4H-silicon carbide, complex of an interstitial O atom and a native C interstitial (O_i–C_i), 4H polytype, charge +1, spin 1/2, about Cs symmetry, nucleus: C with 2 C at 1.44 to 1.48 Å and 1 Si at 1.72 Å, part of the defect and with the most spin / HSE06 hybrid DFT / smallest-magnitude principal component of the carbon-13 HFC tensor 3.04 MHz / middle principal component of the carbon-13 HFC tensor (ordered by magnitude) 4.37 MHz / ¹³C hyperfine tensor eigenvalue with the largest absolute value 161 MHz / core spin-polarisation contribution to the ¹³C Fermi contact term -61.2 MHz